DFT results

crystal & case & functional & remark & result \\
\hline
SiOCH, modeled as methylated amorphous SiO$_{2}$ with 2.8 Si-CH$_{3}$ and 1.4 OH per nm² & H2 adsorbed on a full inhibitor layer of butylphosphonic acid (bound by BuPO3H2 + OH* → PC4H10O3* + H2O; 0.7 per nm²), 10 Pa gas pressure, 1.45 nm² cell & transition-state theory on optB88-vdW//r2SCAN+rVV10 & r2SCAN+rVV10 missed its lab check on layers' densities and losses; one patch of a glass that a learned potential made; the slab may have a lower form & log10 of the equilibrium fractional coverage of the molecular (non-dissociated) precursor state at 250 °C, ignoring its reactions -7.6 \\
bare molybdenum(110) & bis(ethylcyclopentadienyl)ruthenium adsorbed on a full inhibitor layer of (dimethylamino)trimethylsilane (bound by SiMe3(NMe2) → SiC5H14N* + ½ H2; 2.0 per nm²), 10 Pa gas pressure, 1.54 nm² cell & transition-state theory on optB88-vdW//r2SCAN+rVV10 & not checked against measurements; the adsorbed precursor has a lower state, perhaps behind a barrier; with estimated vibrations & log10 of the equilibrium fractional coverage of the molecular (non-dissociated) precursor state at 250 °C, ignoring its reactions -6.1 \\
a-Al$_{2}$O$_{3}$ with a surface OH coverage of 7.2 per nm² & tricarbonyl(cycloheptatriene)molybdenum adsorbed on a full inhibitor layer of acetylacetone (enol) (bound by Hacac + OH* → C5H7O2* + H2O; 3.6 per nm²), 10 Pa gas pressure, 1.11 nm² cell & transition-state theory on HSE06-D3(BJ)//r2SCAN+rVV10 & not checked against measurements; one patch of a glass that a learned potential made; the slab has a lower form; with estimated vibrations & log10 of the equilibrium fractional coverage of the molecular (non-dissociated) precursor state at 250 °C, ignoring its reactions -8.0 \\
bare Ru(0001) & trihydrido(trimethylamine)aluminium adsorbed, 1.01 nm² cell, gas at 10 Pa & transition-state theory on r2SCAN+rVV10 & - & log10 of the equilibrium fractional coverage of the molecular (non-dissociated) precursor state at 250 °C, ignoring its reactions 0.0 \\
bare tungsten(110) & MoCl5 adsorbed on a full inhibitor layer of HCOOH (bound by HCOOH → CHO2* + ½ H2; 7.4 per nm²), less one molecule per cell,, 10 Pa gas pressure, 1.48 nm² cell & transition-state theory on optB88-vdW//r2SCAN+rVV10 & not checked against measurements; with estimated vibrations & log10 of the equilibrium fractional coverage of the molecular (non-dissociated) precursor state at 400 °C, ignoring its reactions -0.5 \\
amorphous Si$_{3}$N$_{4}$, surface groups: 4.3 NH$_{2}$/nm² + 4.3 NH/nm² & TaCl5 adsorbed, 10 Pa gas pressure, 1.16 nm² cell & transition-state theory on r2SCAN+rVV10 & not checked against measurements; includes a surface proton's move; one patch of a glass that a learned potential made; the slab has a lower form & log10 of the equilibrium fractional coverage of the molecular (non-dissociated) precursor state at 250 °C, ignoring its reactions 0.0 \\
bare copper(111) & (cyclopentadienyl)tris(dimethylamido)hafnium adsorbed on a full inhibitor layer of benzenethiol (bound by PhSH → C6H5S* + ½ H2; 5.4 per nm²), 10 Pa gas pressure, 1.48 nm² cell & transition-state theory on r2SCAN+rVV10 & not checked against measurements; with estimated vibrations & log10 of the equilibrium fractional coverage of the molecular (non-dissociated) precursor state at 250 °C, ignoring its reactions -9.8 \\
a-HfO$_{2}$ with a surface OH coverage of 6.7 per nm² & H2 adsorbed on a full inhibitor layer of acetic acid (bound by AcOH + OH* → C2H3O2* + H2O; 6.7 per nm²), 10 Pa gas pressure, 1.19 nm² cell & transition-state theory on optB88-vdW//r2SCAN+rVV10 & r2SCAN+rVV10 missed its lab check on layers' densities and losses; one patch of a glass that a learned potential made & log10 of the equilibrium fractional coverage of the molecular (non-dissociated) precursor state at 250 °C, ignoring its reactions -6.9 \\
bare TiN(100) & bis(cyclopentadienyl)ruthenium adsorbed on a full inhibitor layer of ethanol (bound by EtOH → C2H5O* + ½ H2; 6.7 per nm²), less one molecule per cell,, 1.78 nm² cell, gas at 10 Pa & transition-state theory on rev-vdW-DF2//r2SCAN+rVV10 & not checked against measurements; its electronic state is in doubt; with estimated vibrations & log10 of the equilibrium fractional coverage of the molecular (non-dissociated) precursor state at 250 °C, ignoring its reactions -7.3 \\
hydroxylated m-ZrO$_{2}$(-111) surface (4.5 bridging OH/nm²) & tricarbonyl(trimethylenemethane)ruthenium adsorbed on a full inhibitor layer of trimethoxy(propyl)silane (bound by Si(nPr)(OMe)3 + H* → SiC5H13O2* + CH4O; 2.3 per nm²), less one molecule per cell,, 10 Pa gas pressure, 1.33 nm² cell & transition-state theory on ωB97M-V//r2SCAN+rVV10 & not checked against measurements; with estimated vibrations & log10 of the equilibrium fractional coverage of the molecular (non-dissociated) precursor state at 250 °C, ignoring its reactions -1.5 \\